| formula | space group | system | method | remark | result |
|---|---|---|---|---|---|
| CH₃C(CH₂)OH on the (110) surface of molybdenum | - | - | detailed balance with unit sticking on RPBE//rev-vdW-DF2 | the same calculation in rev-vdW-DF2 missed its lab check on binding energies | log10 k_des (s⁻¹) at 200 °C 10.7; log10 k_des (s⁻¹) at 300 °C 12.0; log10 k_des (s⁻¹) at 400 °C 12.9 |
| AlN(10-10), with one NH2 on each top Al and one H on each top N | - | band of the wag of NH2 bonded to Al (mixed with the torsion of NH2 bonded to Al; 5 modes per cell) at the reacting site before the step N-H* + MoO2Cl2 → N-MoO2Cl* + HCl, 0.9 nm² cell | PBEsol | not checked against measurements; less sure, as it couples to atoms that were held; rough, from few k-points | in-plane infrared intensity Ix + Iy per cell 250 km/mol |
| amorphous gallium zinc oxide with an atomic Ga:Zn ratio of 1:2 | - | Ga atom (neighbours O at 1.83, 1.85, 1.87 and 1.87 Å; nearest metal Zn at 2.82 Å; 4.46 Å from the defect) at an O vacancy (charge +1; the missing O was bonded to 1 Ga and 3 Zn; nearest metals Ga at 1.6 Å, Zn at 2.0 Å, Zn at 2.2 Å, Zn at 2.3 Å and Zn at 3.2 Å) | HSE06 on r2SCAN geometries | not checked against measurements; a learned potential made the glass; this method's Ga and In couplings were 30 to 70% too small in two measured radicals; the isotropic part lacks core polarization; this form is never the stable one in HSE06 | isotropic average Tr(A)/3 of the ⁶⁹Ga hyperfine tensor 69.0 MHz; ⁶⁹Ga hyperfine tensor eigenvalue closest to zero 65.9 MHz; gallium-69 principal hyperfine parameter A of intermediate magnitude 66.0 MHz; largest-magnitude ⁶⁹Ga A-tensor principal component 75.1 MHz |
| wurtzite GaN | P6₃mc | Ga-site Mo, q = +1, S = 2/2, n_def = 1×10²⁰ cm⁻³, without phonon–carrier scattering, orientational average | HSE06 (partly with r2SCAN force constants) + T-matrix and Boltzmann transport | the same calculation in r2SCAN missed its lab check on dopants that give free carriers; leaves out scattering by the defect's spin or reorientation; from a small supercell, whose images affect the defect strongly | κL (300 K, defect mass perturbation only) 202 W m-1 K-1 |
| gaseous Et2S | - | name: diethyl sulfide | binary-encounter-Bethe (BEB) theory on Hartree-Fock orbitals with an ωB97M-V threshold | - | σ_max (total electron-impact ionization) 14.8 Å² |
| germanium (100) surface, 2×1 dimer reconstruction, with one hydrogen atom on each dimer atom | - | reaction Ge-H* + Ge2H6 → Ge-GeH2(GeH3)* + H2, 1.28 nm² surface unit cell, gas-phase pressure of 10 Pa | transition-state theory on optB88-vdW//r2SCAN+rVV10 | r2SCAN+rVV10 missed its lab check on sticking probabilities; a lower path may exist | log10 of the net rate per site in s⁻¹ at 150 °C, ignoring competing reactions -12.1; log10 of the net rate per site in s⁻¹ at 250 °C, ignoring competing reactions -9.7; log10 of the net rate per site in s⁻¹ at 350 °C, ignoring competing reactions -8.1; log10 of the net rate per site in s⁻¹ at 450 °C, ignoring competing reactions -6.8 |
| α-cristobalite SiO₂(101) slab with single (Q3) silanols at a coverage of 4.9 nm⁻² | - | C atom (in C9H22N3, which has no bond to the surface; bonded to 3 N) of reacted N,N'-diisopropyl-N'',N''-dimethylguanidine (turned into C9H22N3 (with H from the slab, with no bond to the surface)), surface coverage 0.61 nm⁻² | r2SCAN on r2SCAN+rVV10 geometries | other products may be lower | atoms-in-molecules (AIM) charge on C in the ground state 1.76 e; q_Bader(C) with the core hole (hole charge included) 0.20 e; Bader electrons gained by the adsorbate upon core-hole creation (overestimates the charge transfer) 0.10 |
| Ag in place of one Pt atom 2.3 Å below the Pt(111) surface | - | - | r2SCAN+rVV10 on rescaled rev-vdW-DF2 geometries | the same calculation in rev-vdW-DF2 missed its lab check on pure metals | substitution energy of Ag for Pt relative to bulk Ag and bulk Pt -0.12 eV; solute segregation energy (zero at the corresponding site 4.6 Å deep, negative where this site is more stable) -0.16 eV |